{"compound": "Al (aluminum)", "space_group": "Fm-3m, cubic", "system": "hop of a single Zr impurity into an adjacent Al vacancy, jump distance 2.83 Å, fractional displacement (0, 0.5, 0.5)", "method": "PBEsol", "remark": "not checked against measurements", "activation barrier for the jump [eV]": 0.97}
{"compound": "intermetallic Al3Li", "space_group": "Pm-3m, cubic", "system": "exchange of a host Li atom with a neighboring Li vacancy, jump distance 4 Å, fractional displacement (1, 0, 0)", "method": "RPBE", "remark": "not checked against measurements", "activation barrier for the jump [eV]": 2.05}
{"compound": "intermetallic Ni2Al3", "space_group": "P-3m1, trigonal", "system": "exchange of a host Ni atom with a neighboring Ni vacancy, jump distance 2.72 Å, fractional displacement (0.33, 0.67, -0.29)", "method": "r2SCAN", "remark": "not checked against measurements", "activation barrier for the jump [eV]": 2.74}
{"compound": "Ag (silver)", "space_group": "Fm-3m, cubic", "system": "hop of a single Sb impurity into an adjacent Ag vacancy, jump distance 2.9 Å, fractional displacement (0, 0.5, 0.5)", "method": "PBEsol", "remark": "not checked against measurements", "activation barrier for the jump [eV]": 0.53}
{"compound": "RhSi (rhodium silicide)", "space_group": "Pnma, orthorhombic", "system": "exchange of a host Rh atom with a neighboring Rh vacancy, jump distance 3.09 Å, fractional displacement (0, -1, 0)", "method": "r2SCAN", "remark": "not checked against measurements", "activation barrier for the jump [eV]": 2.78}
{"compound": "Ru", "space_group": "P63/mmc", "system": "jump of one solute Ga atom into a neighboring Ru vacancy, 2.64 Å jump with fractional vector 0.33, 0.67, 0.5", "method": "RPBE", "remark": "not checked against measurements", "activation barrier for the jump [eV]": 0.65}
{"compound": "ZrSi", "space_group": "Cmcm", "system": "jump of one host Zr atom into a neighboring Zr vacancy, 3.38 Å jump with fractional vector -0.5, -0.21, -0.5", "method": "PBEsol", "remark": "not checked against measurements", "activation barrier for the jump [eV]": 3.36}
{"compound": "Au (gold)", "space_group": "Fm-3m, cubic", "system": "hop of a single V impurity into an adjacent Au vacancy, jump distance 2.92 Å, fractional displacement (0, 0.5, 0.5)", "method": "r2SCAN", "remark": "not checked against measurements; sensitive to the k-points; not relaxed in its magnetic state", "activation barrier for the jump [eV]": 0.72}
{"compound": "Mo5Si3", "space_group": "I4/mcm", "system": "jump of one host Mo atom into a neighboring Mo vacancy, 2.72 Å jump with fractional vector 0.2, -0.2, 0, from the 16k Mo site to an equivalent one", "method": "PBEsol", "remark": "not checked against measurements", "activation barrier for the jump [eV]": 2.30}
{"compound": "W", "space_group": "Im-3m", "system": "jump of one solute Sb atom into a neighboring W vacancy, 2.74 Å jump with fractional vector 0.5, 0.5, 0.5", "method": "PBEsol", "remark": "not checked against measurements", "activation barrier for the jump [eV]": 0.47}
{"compound": "Mo", "space_group": "Im-3m", "system": "jump of one host Mo atom into a neighboring Mo vacancy, 2.73 Å jump with fractional vector 0.5, 0.5, 0.5", "method": "PBEsol", "remark": "not checked against measurements", "activation barrier for the jump [eV]": 1.31}
{"compound": "Al3Zr", "space_group": "I4/mmm", "system": "jump of one host Al atom into a neighboring Al vacancy, 2.95 Å jump with fractional vector 0, -0.5, -0.13, from the 4c Al site to the 4e Al site, D023 structure", "method": "r2SCAN", "remark": "not checked against measurements", "activation barrier for the jump [eV]": 1.22, "reverse migration barrier [eV]": 1.08}
{"compound": "TiSi (titanium monosilicide)", "space_group": "Pnma, orthorhombic", "system": "exchange of a host Si atom with a neighboring Si vacancy, jump distance 3.42 Å, fractional displacement (0.5, 0, -0.21)", "method": "r2SCAN", "remark": "not checked against measurements", "activation barrier for the jump [eV]": 2.85}
{"compound": "Al2Ti", "space_group": "Cmmm", "system": "jump of one host Al atom into a neighboring Al vacancy, 2.8 Å jump with fractional vector 0.5, 0, 0.5, from the 2b Al site to the 2d Al site, with the a axis shorter than b", "method": "r2SCAN", "remark": "not checked against measurements", "activation barrier for the jump [eV]": 1.09, "reverse migration barrier [eV]": 1.11}
{"compound": "intermetallic Os2Al3", "space_group": "I4/mmm, tetragonal", "system": "exchange of a host Os atom with a neighboring Os vacancy, jump distance 3.11 Å, fractional displacement (0, -1, 0)", "method": "RPBE", "remark": "not checked against measurements", "activation barrier for the jump [eV]": 3.19}
{"compound": "Nb (niobium)", "space_group": "Im-3m, cubic", "system": "hop of a single Sn impurity into an adjacent Nb vacancy, jump distance 2.86 Å, fractional displacement (0.5, 0.5, 0.5)", "method": "RPBE", "remark": "not checked against measurements", "activation barrier for the jump [eV]": 0.70}
{"compound": "TiSi2 (titanium disilicide)", "space_group": "Cmcm, orthorhombic", "system": "exchange of a host Si atom with a neighboring Si vacancy, 2.38 Å hop between symmetry-equivalent Si sites (Wyckoff 4c, shortest bond Si–Si 2.38 Å), jump vector (0, 0.12, 0.5) in fractional coordinates", "method": "RPBE", "remark": "not checked against measurements", "activation barrier for the jump [eV]": 0.25}
{"compound": "MoSi2 (molybdenum disilicide)", "space_group": "I4/mmm, tetragonal", "system": "exchange of a host Si atom with a neighboring Si vacancy, jump distance 2.58 Å, fractional displacement (0, 0, 0.33)", "method": "PBEsol", "remark": "not checked against measurements", "activation barrier for the jump [eV]": 1.23}
{"compound": "intermetallic Al3Ir", "space_group": "P63/mmc, hexagonal", "system": "exchange of a host Al atom with a neighboring Al vacancy, 2.76 Å hop from the Al 4f site to a symmetry-equivalent site, Δr = (0.33, 0.67, -0.16) in fractional coordinates", "method": "RPBE", "remark": "not checked against measurements; the lattice has imaginary phonons in one or more functionals", "activation barrier for the jump [eV]": 0.00}
{"compound": "Hf2Si (dihafnium silicide)", "space_group": "I4/mcm, tetragonal", "system": "exchange of a host Hf atom with a neighboring Hf vacancy, jump distance 3.11 Å, fractional displacement (0.19, -0.19, -0.5)", "method": "RPBE", "remark": "not checked against measurements", "activation barrier for the jump [eV]": 1.73}
{"compound": "Nb3Al (triniobium aluminide)", "space_group": "Pm-3n, cubic", "system": "exchange of a host Nb atom with a neighboring Nb vacancy, jump distance 3.18 Å, fractional displacement (-0.25, 0.5, -0.25)", "method": "r2SCAN", "remark": "not checked against measurements; the lattice has imaginary phonons in one or more functionals", "activation barrier for the jump [eV]": 1.37}
{"compound": "ruthenium silicide Ru2Si", "space_group": "Pnma, orthorhombic", "system": "exchange of a host Si atom with a neighboring Si vacancy, jump distance 3.25 Å, fractional displacement (0.4, -0.5, 0.2)", "method": "r2SCAN", "remark": "not checked against measurements", "activation barrier for the jump [eV]": 3.29}